Simulation summary

With AM05, we obtain for the titanium monoaluminide (010) surface (#51) (17.4 Å film) a density of states within about 0.2 eV of the Fermi energy of 1.095 states/eV per atom.